At the r2SCAN level, a neutral Ta-on-Ru antisite in Ta3Ru (space group Fm-3m) (32-atom cell) shows an average outward displacement of the defect's nearest neighbors of 0.049 angstrom and a largest displacement magnitude among host-lattice atoms of 0.049 angstrom.
According to r2SCAN, a neutral vacant C site (Va_C) in ZnHf2C (space group R-3m) (28-atom supercell) has an average outward displacement of the defect's nearest neighbors of 0.060 angstrom and a largest displacement magnitude among host-lattice atoms of 0.060 angstrom.
According to r2SCAN, a neutral vacant P site (Va_P) in InB4N4P (space group R3m) (40-atom supercell) has an average outward displacement of the defect's nearest neighbors of 0.061 angstrom and a largest displacement magnitude among host-lattice atoms of 0.202 angstrom.
At the rVV10 level, a neutral vacant Ga site (Va_Ga) in ordered In0.75Ga0.25Se (space group R3m) (32-atom supercell) shows an average outward displacement of the defect's nearest neighbors of -0.514 angstrom and a largest displacement magnitude among host-lattice atoms of 1.191 angstrom.
According to PBEsol, a neutral vacant Br site (Va_Br) in Ba4SbSe2Br (space group I4/mmm) (32-atom supercell) has an average outward displacement of the defect's nearest neighbors of -0.020 angstrom and a largest displacement magnitude among host-lattice atoms of 0.031 angstrom.
At the PBEsol level, a neutral As-on-Rh antisite (As_Rh) in RhZrAs (space group F-43m) (24-atom supercell) shows an average outward displacement of the defect's nearest neighbors of 0.077 angstrom and a largest displacement magnitude among host-lattice atoms of 0.360 angstrom.
According to PBEsol, a neutral O vacancy (site 3 of 3) in ZrTi2O6 (space group C2) (36-atom cell) has an average outward displacement of the defect's nearest neighbors of -0.198 angstrom and a largest displacement magnitude among host-lattice atoms of 0.623 angstrom.
At the r2SCAN level, a neutral vacant Hf site (Va_Hf) in ordered Hf0.25Zr0.75O2 (space group I-42m) (48-atom supercell) shows an average outward displacement of the defect's nearest neighbors of 0.042 angstrom and a largest displacement magnitude among host-lattice atoms of 0.216 angstrom.
According to r2SCAN, a neutral vacant As site (Va_As) in Ti4As3 (space group I-43d) (28-atom supercell) has an average outward displacement of the defect's nearest neighbors of 0.079 angstrom and a largest displacement magnitude among host-lattice atoms of 0.143 angstrom.
According to r2SCAN, a neutral vacant P site (Va_P) (site 2 of 2) in ordered GaP0.6As0.4 (space group Imm2) (50-atom supercell) has an average outward displacement of the defect's nearest neighbors of -0.126 angstrom and a largest displacement magnitude among host-lattice atoms of 0.496 angstrom.
According to r2SCAN, a neutral Mn vacancy in Li2MnF5 (space group C2/c) (32-atom cell) has an average outward displacement of the defect's nearest neighbors of 0.146 angstrom and a largest displacement magnitude among host-lattice atoms of 1.637 angstrom.
At the HSE06 level, a neutral vacant O site (Va_O) (next to 3 Cd, 1 Mg and 2 Zn) in ordered Mg0.25Cd0.5Zn0.25O (space group P2/m) (32-atom supercell) shows an average outward displacement of the defect's nearest neighbors of -0.007 angstrom and a largest displacement magnitude among host-lattice atoms of 0.306 angstrom.